| compound | symmetry | case | theory | remark | result |
|---|---|---|---|---|---|
| alpha-GeSe | Pnma, No. 62 | Niᵢ defect | r2SCAN+rVV10 | - | net atomic charge of Ni from Bader analysis, defect charge state +1 0.10 e; net atomic charge of Ni from Bader analysis, defect charge state 0 -0.01 e |
| Si(001)-(2×1):H with rebonded SB steps | - | reaction H* + H* → H2(g) (recombinative desorption) at two neighbouring rebonded atoms at a step's foot (Ge-H and Ge-H), A = 4.73 nm² per surface cell | transition-state theory on HSE06-D3(BJ)//r2SCAN+rVV10 | r2SCAN+rVV10 missed its lab check on barriers | common logarithm of the reaction rate constant over the barrier (s⁻¹) at T = 400 °C 1.9; common logarithm of the reaction rate constant over the barrier (s⁻¹) at T = 600 °C 4.8; common logarithm of the reaction rate constant over the barrier (s⁻¹) at T = 800 °C 6.6; common logarithm of the reaction rate constant over the barrier (s⁻¹) at T = 1000 °C 7.9 |
| NiSi | Pnma, No. 62 | unsupported (010) film with a thickness of 0.83 nm, made, d = 5 ML, current parallel to [001], T = 300 K | PBEsol on rescaled r2SCAN geometries | not checked against measurements | conductance per unit width in the ballistic limit 4.65 G₀/nm; area-normalized ballistic conductance 0.433 ×10¹⁵ S/m²; ballistic conductance per unit area normalised by its bulk value 0.847; (σ/τ)/(σ/τ)_bulk at equal constant τ 0.500 |
| α-cristobalite SiO2(101) with 4.9 single silanols per nm² | - | etch step (*O)3Sn(OH) + HF(g) → (*O)3SnF + H2O(g) (HF replacing OH; Sn in place of the reacting Si atom), 1.63 nm² cell | r2SCAN+rVV10 | the saddle covers only a later part of the step | zero-point correction to the activation barrier (from the start of the path) -0.02 eV; ZPE correction to the transition-state energy relative to the separated reactants 0.10 eV |
| a-GeO₂ | - | reaction Ge-O + HF → Ge-F + H-O of one molecule with one Ge-O bond, at one 1.76 Å bond picked as typical, with the attacked Ge bonded to O at 1.75, O at 1.76, O at 1.77 and O at 1.77 Å, and the leaving O to 2 Ge at an angle of 126° to the bond | PBE0-D3(BJ) on r2SCAN+rVV10 geometries | the same calculation in r2SCAN+rVV10 missed its lab check on reaction energies; a learned potential made the glass; the attacked bond doesn't fully break | ΔE_r with respect to the isolated gas molecule and the empty glass host (exothermic if < 0) -0.01 eV |
| adsorbate-free monoclinic HfO₂(001) surface | - | ordered monolayer of the carboxylic acid C7H6O2 (R-COOH → RCOO* + H*, R = phenyl, H* on a surface anion) | BEEF-vdW on rev-vdW-DF2 geometries | this kind of calculation missed its lab check; at one density or more, includes a rearrangement of the surface | grafting density σ with the lower energy per molecule (tested at 2.53 and 3.79) 2.53 molecules/nm² |
| an extra H atom in amorphous Ni50Zr50 | - | mean over cells | r2SCAN on a learned potential's geometries | a learned potential made the glass | mean hop length along the easiest endless path 1.3 Å |
| polar orthorhombic (Pca21) ZrO2 | - | clamped to the polar phase's (001) plane at -1% biaxial strain, in its own lowest orientation | r2SCAN+rVV10 | - | effective coordination number of zirconium 6.8; mean bond distance of Zr to its bonded neighbours 2.139 Å; effective coordination number of oxygen 3.4; mean bond distance of O to its bonded neighbours 2.137 Å |